DFT results

Task: estimate the scalar-relativistic r²SCAN result for an isolated pair of neutral Rb and Rh atoms (lowest electronic state found, spin-unrestricted).
Answer: expectation value of S² at a separation of 2.2 Å 0.31

Task: estimate the r2SCAN result for an In atom (bonded to 5 O; to 6 O without the defect; 3.01 Å from the defect) at interstitial H (charge +1; as a hydroxyl; nearest metals Ga at 2.4 Å, Zn at 2.6 Å, Zn at 2.8 Å, Ga at 2.8 Å and In at 3.0 Å) in a-In–Ga–Zn–O with cation ratio In:Ga:Zn = 1:1:2 (remark: not checked against measurements; a learned potential made the glass; without the cell's charged background, about 0.2 eV higher per unit of positive charge; with the core hole its sign may differ).
Answer: In 1s binding energy shift without final-state effects, relative to the In average in the defect-free film -0.06 eV and initial-state In 1s core-level shift (CLS) from the same atom's binding energy in the pristine structure 0.25 eV

Task: estimate the r²SCAN + spin-orbit coupling + Boltzmann transport result for Pt2Si (No. 139) (remark: the same calculation in r2SCAN missed its lab check).
Answer: electrical resistivity due to phonon scattering at 295 K, current along a 5.53 micro-ohm cm, ρph along the c axis at 295 K 4.54 micro-ohm cm and direction-averaged phonon-limited resistivity at 295 K 5.16 micro-ohm cm

Task: estimate the r²SCAN+rVV10 result for the reaction Si-H + CH3OH → Si-OCH3 + H2 of one molecule with one Si-H bond in hydrogenated amorphous SiCN with 39 atomic percent hydrogen (simulated as Si36N22C28H54) (at one 1.5 Å bond picked as typical, with the attacked Si bonded to 1 H, 1 N and 2 C, and the leaving H to 1 Si) (remark: not checked against measurements; the glass is a bond-switching model).
Answer: pre-reaction complex (PRC) formation energy from the free gas molecule and the empty glass host -0.60 eV